Formula	Symmetry	Method	Result
DyPdGa	Pnma	r2SCAN meta-GGA	abs(CQ) for Ga 29.0 MHz; position of the highest-frequency peak in the gallium NQR spectrum 14.6 MHz
La₄Sn₂O	P2₁/m	r2SCAN meta-GGA	orbital-resolved DOS at EF for La 5d (eV⁻¹ per La atom) 0.50; orbital-resolved DOS at EF for La 4f (eV⁻¹ per La atom) 0.055; orbital-resolved DOS at EF for Sn 5s (eV⁻¹ per Sn atom) 0.007; orbital-resolved DOS at EF for Sn 5p (eV⁻¹ per Sn atom) 0.10; orbital-resolved DOS at EF for O 2p (eV⁻¹ per O atom) 0.029
MnPdTe₂	R3m	r2SCAN+rVV10	absorption cross section per unit volume of a small sphere in water from 400 to 700 nm 25 μm²/μm³; absorption cross section per unit volume of a small sphere in water from 700 to 1350 nm 11 μm²/μm³
LaYCu4	Immm	r2SCAN meta-GGA	orbital-resolved DOS at EF for La 5d (eV⁻¹ per La atom) 0.89; orbital-resolved DOS at EF for La 4f (eV⁻¹ per La atom) 0.11; orbital-resolved DOS at EF for Y 4d (eV⁻¹ per Y atom) 0.85; orbital-resolved DOS at EF for Cu 3d (eV⁻¹ per Cu atom) 0.064